{"formula": "nickel(III) fluoride", "sg": "R-3", "xc": "r²SCANh", "largest atomic magnetic moment [μ_B]": 1.69, "magnetization [T]": 0.27, "FM stabilisation energy against the most favourable competing order [meV per magnetic atom]": 8}
{"formula": "CrAsS", "sg": "Pmn21", "xc": "PBE", "largest atomic magnetic moment [μ_B]": 2.55, "magnetization [T]": 0.00, "abs((N_↑ − N_↓)/(N_↑ + N_↓)) at EF [%]": 0.0, "FM stabilisation energy against the most favourable competing order [meV per magnetic atom]": -15}
{"formula": "Fe4Ca2Ba2O9", "sg": "I4/mmm", "xc": "r2SCAN", "largest atomic magnetic moment [μ_B]": 3.57, "magnetization [T]": 0.00, "FM stabilisation energy against the most favourable competing order [meV per magnetic atom]": -160}
{"formula": "FeCoRb2S4", "sg": "C2", "xc": "r2SCAN", "largest atomic magnetic moment [μ_B]": 3.25, "magnetization [T]": 0.05, "abs((N_↑ − N_↓)/(N_↑ + N_↓)) at EF [%]": 100, "FM stabilisation energy against the most favourable competing order [meV per magnetic atom]": -258}